compound & symmetry & case & functional & remark & isotropic ⁶⁹Ga hyperfine coupling a [MHz] & axial ⁶⁹Ga hyperfine coupling b (A∥ = a + 2b) [MHz] \\
\hline
wurtzite GaN & - & pair made of a boron-on-gallium substitution and a gallium self-interstitial, charge 0, spin 1/2, about Cs symmetry, nucleus: Ga with 3 N at 1.93 to 1.95 Å and 1 B at 2.02 Å, 2.74 Å from the atom with the most spin & DD-PBE0 on HSE06 geometries & the isotropic part lacks core polarization & 884 & 61.3 \\
ZB GaAs & - & pair made of a gallium antisite on the arsenic site and a hydrogen interstitial, charge 0, spin 1/2, about Cs symmetry, nucleus: Ga with 4 As at 2.45 to 2.46 Å, 6.08 Å from the atom with the most spin & DFT-HSE06 & the isotropic part lacks core polarization & 34.3 & 7.43 \\
beta-Ga2O3 & C2/m & Be on Ga's site next to Ge on Ga's site, charge +1, spin 1/2, on the Ga site with 4 O at a mean 1.84 Å and the Ga site with 4 O at a mean 1.84 Å, about C1 symmetry, nucleus: Ga with 6 O at 1.91 to 2.12 Å, 2.12 Å from the atom with the most spin & r2SCAN on HSE06 geometries & the isotropic part lacks core polarization; in a test radical the isotropic part was over 25% off the all-electron value & -44.3 & -1.03 \\